{"formula": "the reaction Ru(hfac)2(CO)2* → Ru(CF3C(O)CC(CF3)O)(hfac)(CO)2* + H* on Ru(0001) precovered with 3.8 CO per nm²", "case": "1.59 nm² cell, hfac: hexafluoroacetylacetonate", "xc": "harmonic transition-state theory on r²SCAN+rVV10//rev-vdW-DF2", "remark": "the same calculation in rev-vdW-DF2 missed its lab check on clean surfaces' barriers; the barrier may be too high, as the path starts above the reactants' lowest state; any barrier to entering the layer is left out; may be too fast, as any rise to the separated fragments isn't counted", "log10 of the reaction probability per collision from the gas (300 °C, if the layer doesn't block it)": 0.0}
{"formula": "decomposition of surface-bound H2O to surface-bound OH and H on Mo(321) with 6.3 coadsorbed I atoms per nm²", "case": "supercell area of 1.11 nm²", "xc": "harmonic transition-state theory on optB88-vdW//rev-vdW-DF2", "remark": "the same calculation in rev-vdW-DF2 missed its lab check on clean surfaces' barriers; any barrier to entering the layer is left out", "log10 of the reaction probability per collision from the gas (300 °C, if the layer doesn't block it)": -0.7}
{"formula": "decomposition of surface-bound CH3OH to surface-bound CH3O and H on Ir(111) with 2.9 coadsorbed PF3 per nm²", "case": "supercell area of 1.03 nm²", "xc": "harmonic transition-state theory on rev-vdW-DF2", "remark": "this method missed its lab check on clean surfaces' barriers; any barrier to entering the layer is left out", "log10 of the reaction probability per collision from the gas (300 °C, if the layer doesn't block it)": -3.6}
{"formula": "*Zn(C2H5)2 → *Zn(C2H5) + *C2H5 on Rh(111) (C2H5 precoverage 5.0 nm⁻²)", "case": "supercell area of 1.01 nm²", "xc": "harmonic transition-state theory on optB88-vdW//rev-vdW-DF2", "remark": "the same calculation in rev-vdW-DF2 missed its lab check on clean surfaces' barriers; the saddle has no imaginary mode on a rigid slab; getting through the layer probably has a higher barrier; the saddle is mainly another motion than the bond's breaking; may be too fast, as any rise to the separated fragments isn't counted", "log10 of the reaction probability per collision from the gas (300 °C, if the layer doesn't block it)": -2.1}